Computed values

According to HSE06 on r²SCAN geometries, an O atom (bonded to 3 In; 2.51 Å from the defect) at an O vacancy (charge +2; the missing O was bonded to 4 In; nearest metals In at 2.2 Å, In at 2.5 Å, In at 2.6 Å, In at 2.6 Å and In at 3.7 Å) in amorphous InGaZnO_x (In/Ga/Zn molar ratio 10/1/1) (remark: such values missed their lab check; a learned potential made the glass) has a quadrupole coupling C_Q of ¹⁷O of 6.43 MHz.
At the ωB97M-V//ωB97X-D3(BJ) level, the gas-phase dissociation InH(OMe) → InH + OCH3 (remark: not checked against measurements) shows a bond dissociation energy at 0 K of 1.76 eV.
At the r²SCAN-D4/SMD//B3LYP-D4 with no outer waters and a literature proton hydration energy level, the complexation equilibrium [TaO(OH)3(H2O)2] + H⁺ + Br⁻ ⇌ [TaBr(OH)4(H2O)] + H2O in aqueous medium (remark: not checked against measurements, and ωB97M-V/SMD's mean absolute error on binding constants is 8.1 log units) shows a log10 of the equilibrium constant at 25 °C of 5.4.
At the HSE06 (partly with r²SCAN force constants) + T-matrix level, boron in an interstitial position (B_i) in diamond cubic Si in Fd-3m (charge +1) (remark: not checked against measurements; from a small supercell, whose images affect the defect strongly) shows a resonant phonon-scattering frequency of 7.5 THz.
According to HSE06-D3(BJ)//r²SCAN+rVV10, the reaction [C6H6N]* + HfCl4 → Cl* + [C6H6N]HfCl3 at a full inhibitor layer of aniline (bound by aniline + OH* → C6H6N* + H2O; 4.2 per nm²), less one molecule per cell, on Cu2O(100) slab with 5.6 bridge-bonded OH per nm² (native Cu oxide model) (1.43 nm² cell) (remark: not checked against measurements; a surface atom is drawn up, over an unknown barrier; from a constrained structure, not a true saddle; the products lie above the transition state) has a transition-state energy (relative to the separated reactants) of -0.53 eV.
At the r2SCAN meta-GGA level, vacant O site in amorphous Ga–Zn oxide (Ga:Zn = 5:1) (174-atom sample no. 5) (remark: a learned potential made the glass; not checked against measurements; the RPA puts such levels lower in energy) shows a transition level below conduction band (+2/0, between each charge's most stable site) of 0.20 eV.
At the r²SCAN+rVV10//rev-vdW-DF2 level, Sc(cyclo[CCHCHCHCH]) adsorbed on Sc/Si-terminated ScSi(010) (axes c < a < b) (remark: the same calculation in rev-vdW-DF2 missed its lab check; the program warned about an electronic state) shows a formation energy (against Sc(s), CH4(g) and H2(g)) of 5.30 eV.
At the PBE0-D3(BJ)//ωB97X-D3(BJ) level, Mo(CO)5(OH2) → Mo(CO)4(OH2) + CO (gas phase) (remark: not checked against measurements) shows a bond dissociation energy at 0 K of 1.53 eV.
According to PBE0-D3(BJ) on r²SCAN+rVV10 geometries, the reaction Al-O + CH3OH → Al-OCH3 + H-O of one molecule with one Al-O bond in a-Al2O3 (at one 2.08 Å bond picked for a low transition state, with the attacked Al bonded to 5 O, and the leaving O to 3 Al at angles of 88° and 125° to the bond) (remark: barely checked against measurements; a learned potential made the glass; other bonds change too; probably about 0.2 eV too low, to judge by coupled cluster on molecules; the search is unsure in glasses with a metal; next to no barrier is left with zero-point energy; the attacked bond doesn't fully break; a higher saddle may lie on the way) has an activation barrier (from the molecule's lowest state beside the bond) of 0.06 eV.
At the HSE06 hybrid DFT level, boron incorporated on the nitrogen sublattice (B_N) in Si2CN4 in Aea2 (on the 8b site with 1 C neighbours at a mean 1.21 Å) (remark: the carriers may be the host's own; a charge may not be stable; the host's gap may be too narrow) shows a transition level above valence band (-1/-2) of 4.64 eV and a transition level below conduction band (-1/-2) of 1.17 eV.
According to HSE06 on r²SCAN geometries, a Zn atom (neighbours O at 1.87, 1.88 and 2.06 Å; nearest metal In at 2.81 Å; 2.02 Å from the defect) at an O vacancy (charge +1; the missing O was bonded to 3 In and 1 Zn; nearest metals In at 2.0 Å, Zn at 2.0 Å, In at 2.4 Å, In at 2.8 Å and Zn at 3.7 Å) in amorphous InGaZnO_x (In/Ga/Zn molar ratio 1/1/2) (remark: not checked against measurements; a learned potential made the glass; the isotropic part lacks core polarization; this form is never the stable one in HSE06) has an isotropic ⁶⁷Zn hyperfine coupling of 94.0 MHz, a principal ⁶⁷Zn hyperfine value (smallest in size) of 84.0 MHz, a principal ⁶⁷Zn hyperfine value (middle in size) of 87.0 MHz and a principal ⁶⁷Zn hyperfine value (largest in size) of 110 MHz.
According to transition-state theory on r²SCAN+rVV10, the reaction [C2H3O2]* + Ru(EtCp)(dmpd) → dmpd* + [C2H3O2]Ru(EtCp)* (Ru(EtCp)(dmpd) = (2,4-dimethylpentadienyl)(ethylcyclopentadienyl)ruthenium) at a full inhibitor layer of acetic acid (bound by AcOH → C2H3O2* + ½ H2; 5.6 per nm²) on clean TiN(100) surface (1.78 nm² cell, gas at 10 Pa) (remark: not checked against measurements; from a constrained structure, not a true saddle; with estimated vibrations) has a log10 of the reaction probability per collision (250 °C) of -54.4.
At the DFT-LDA level, Ce-doped polar orthorhombic HfO2 (Pca2₁) with Ce on 6.25% of cation sites ((111) film at +2% biaxial strain, one quasi-random Hf30Ce2O64 cell, uniform polarization reversal with oxygen crossing the cation planes, through Pbcm) (remark: the same calculation in r2SCAN+rVV10 missed its lab check; real films switch at far lower fields) shows an intrinsic coercive field from the path's steepest slope (forward) of 18.9 MV/cm and an intrinsic coercive field from the path's steepest slope (backward) of 19.6 MV/cm.
At the B2GP-PLYP-D3(BJ)//ωB97X-D3(BJ) level, gaseous N(OH) (name: hydroxonitrogen) (remark: the singlet is spin-contaminated, so the true gap may differ much) shows an electronic energy of the singlet relative to the triplet of 0.44 eV.
According to r²SCAN+rVV10//rev-vdW-DF2, the reaction Al(EtCp)Cl2* → Al(EtCp)Cl* + Cl* on Al/Ir-terminated IrAl(110) (remark: the same calculation in rev-vdW-DF2 missed its lab check) has an activation barrier from the adsorbed reactant of 0.46 eV and an energy of the transition state relative to the gas-phase reactant of -3.16 eV.
According to rev-vdW-DF2//r²SCAN+rVV10, the reaction SiHCl3(g) → SiHCl2* + Cl* (dissociative adsorption) at the two atoms of one dimer (bare Si and bare Si) on otherwise hydrogen-terminated silicon (001)-(2×1) with one carbon atom in the nearest equivalent top site not bonded to the reaction site (2.36 nm² cell) (remark: not checked against measurements) has an adsorption energy before reaction (negative if bound) of -0.44 eV and a reaction energy (from the separated reactants to the product) of -2.31 eV.
According to r2SCAN meta-GGA, the hafnium–oxygen complex (Hf_Zr–O_i) in monoclinic ZrO2 in P21/c (charge +2, C1 symmetry, local vibrational mode: the only one) (remark: its lab check passed, but had no case like this; may lie within the host's longitudinal optical band) has a harmonic wavenumber of 839 cm-1 and a harmonic wavenumber (¹⁸O in place of ¹⁶O at the defect's O) of 816 cm-1.
At the DD-PBE0 level, an O vacancy holding two H in amorphous In-Ga-Zn oxide (In:Ga:Zn = 2:1:2) (mean over sites, Fermi level at the conduction band minimum, against ½O2 and ½H2) (remark: a learned potential made the glass; not checked against measurements) shows a formation energy (charge +2) of 3.07 eV and a formation energy (charge 0) of 3.87 eV.
At the HSE06 hybrid DFT level, sodium incorporated on the aluminum sublattice (Na_Al) in normal spinel MgAl2O4 (with the pure elements as reservoirs) (remark: not checked against measurements) shows a formation energy with Fermi level in mid gap of 5.70 eV, a most stable charge with Fermi level in mid gap of -2 e, a formation energy with Fermi level at valence band top (charge -1) of 11.25 eV and a formation energy with Fermi level at valence band top (charge -2) of 12.88 eV.
At the PBE0-D3(BJ)/SMD//B3LYP-D4 level, Si–Si bond cleavage by aqueous F⁻ at the (100)-like SiH2-Si edge site of the H-terminated Si10 cage cluster (3 further explicit waters, etchant at 1 mol/L, direct path with no adduct) (remark: this method missed its lab check) shows a Gibbs energy of the reactant complex relative to the separated reactants (25 °C) of 33.1 kJ/mol, a Gibbs energy of the first transition state relative to the separated reactants (Si-F forms and Si-Si breaks, 25 °C) of 97.1 kJ/mol, a Gibbs energy of the intermediate relative to the separated reactants (with the bond broken and a new group on the center, 25 °C) of 79.7 kJ/mol, a Gibbs energy of the second transition state relative to the separated reactants (Si-O forms and H transfer, 25 °C) of 104.0 kJ/mol and a Gibbs energy of the product complex relative to the separated reactants (25 °C) of 7.9 kJ/mol.
At the B2GP-PLYP-D3(BJ)//ωB97X-D3(BJ) level, gaseous CuCp(OH) (name: (cyclopentadienyl)(hydroxo)copper) (remark: not checked against measurements; the double hybrid and the other functionals disagree; an electronic state is unsure) shows an anion vertical detachment energy (the anion is rearranged) of 3.92 eV.
According to DFT (PBEsol), sphalerite-structure Al0.83Sc0.17N:In (4.17 at.% of cations) (stress-free, one quasi-random Al38Sc8In2N48 cell) (remark: not checked against measurements) has a lattice constant a of 4.479 Å.
At the r²SCAN+rVV10 level, the perovskite polymorph of SrHfO3 ((110) film at +2% biaxial strain, space group Pnma) (remark: not checked against measurements) shows a strain energy relative to the stress-free cell of 47.0 meV per formula unit and a mean in-plane stress (positive if tensile) of 5.6 GPa.
At the HSE06 hybrid DFT level, free-standing ML GaTe containing a same-plane V_TeV_Te divacancy (remark: such sites, shapes and spins missed their lab check) shows a net spin moment (charge +2) of 0.0 μB, a net spin moment (charge +1) of 1 μB, a net spin moment (charge 0) of 0.0 μB, a net spin moment (charge -1) of 1 μB and a net spin moment (charge -2) of 0.0 μB.
According to DFT (PBEsol), h-BN-like AlN with 16.7% La substitution on the cation sublattice, layers constrained to be planar (clamped to the wurtzite phase's (0001) plane at -1% biaxial strain, one quasi-random Al40La8N48 cell) (remark: not checked against measurements) has an energy relative to the wurtzite film of 443.3 meV per formula unit.
At the ωB97M-V//ωB97X-D3(BJ) level, the gas-phase dissociative ionization e⁻ + iPr-fmd → (CH3)2CHNCHNC(CH3)2⁺ + H + 2 e⁻ (parent molecule: the neutral radical of the N,N'-diisopropylformamidinato ligand) (remark: not checked against measurements) shows a thermochemical threshold energy at 0 K of 9.49 eV.
At the r2SCAN meta-GGA level, β-Ga2O3:Si (C2/m, [Si] = 6.3×10²⁰ cm⁻³, on 1.67% of Ga sites) (periodic array of neutral dopants, site beside 4 O, at the undoped r2SCAN lattice, no spin-orbit coupling) (remark: not checked against measurements) shows a band velocity relative to the undoped band's (corrected for the array's band folding, at the Fermi surface) of 0.99, a spectral weight kept by the unfolded band (at the Fermi surface) of 99 %, a share of the band on Si (at the Fermi surface) of 0.3 % and a share of the band on the replaced atom before doping (at the Fermi surface) of 0.8 %.
At the scalar-relativistic Hartree-Fock level, the In–W pair (neutral atoms, isolated) (lowest electronic state found, relative to the separate atoms) (remark: not checked against measurements; lacks spin-orbit coupling, which matters here) shows an interaction energy (1.8 Å apart) of 12.63 eV, an interaction energy (2 Å apart) of 5.854 eV, an interaction energy (2.2 Å apart) of 2.488 eV, an interaction energy (2.4 Å apart) of 0.843 eV and an interaction energy (2.6 Å apart) of 0.132 eV.
At the HISS level, near-interfacial V_O defect with one N atom added, a-HfO2 on a-InGa3Zn2O8 (0.1 Å into the amorphous HfO2 from interface 2) (remark: one site in one model; the defect moves or rebonds away from this site; a lower structure may be missing; includes a wider rearrangement of the stack; its depth differs with its charge; not checked against measurements) shows a binding energy (positive if bound) relative to a free N atom (Fermi level at the VBM of amorphous InGa3Zn2O8) of 6.81 eV and a binding energy (positive if bound) relative to a free N atom (Fermi level at mid-gap of amorphous InGa3Zn2O8) of 3.00 eV.
At the rev-vdW-DF2 level, an ordered monolayer of the amine C12H27N (R-NH2 → RNH2*, R = dodecyl) on clean monoclinic WO3(001) (1.84 molecules per nm², 1 per cell) shows a number of gauche bonds in the tails of 0 per cell, a mean number of bonds to the surface of 1 per molecule and a bond length from the molecule's N to the surface's W of 2.35 Å.
At the HSE06 on r²SCAN geometries level, a Ga atom (bonded to 4 O; 3.33 Å from the defect) at an O vacancy (charge +2; the missing O was bonded to 1 In, 1 Ga and 1 Zn; nearest metals Zn at 2.0 Å, In at 2.3 Å, Ga at 2.9 Å, Zn at 3.2 Å and Ga at 3.3 Å) in amorphous InGaZnO4 of low density (4.75 g/cm³) (remark: such values missed their lab check; a learned potential made the glass) shows a quadrupole coupling C_Q of ⁷¹Ga of 14.2 MHz.
At the ωB97X-D3(BJ) level, the insertion SiBr4(g) + SiH2(g) → SiH2BrSiBr3(g) shows an activation entropy at 298 K and 1 bar (from separated reactants, singlet path) of -147.7 J/(mol K) and a zero-point contribution to the activation enthalpy (from separated reactants, singlet path) of 9.3 kJ/mol.